1. Ru self-diffusion in bulk Ru: DFT-r2SCAN (remark: this method missed its lab check) migration barrier of the Ru vacancy 2.38 eV, migration barrier of the Ru self-interstitial 0.17 eV